First-principles data

## AgBa2Ga4Ge3 [#115]
optB88-vdW results
electronic DOS in a window of about ±0.4 eV centered on the Fermi energy: 0.357 states/eV per atom

## SnTi2 [#194], Pd-for-Sn substitution (Pd_{Sn}), x_Pd = 8.33%
GGA-PBEsol results
electronic DOS in a window of about ±0.4 eV centered on the Fermi energy: 1.018 states/eV per atom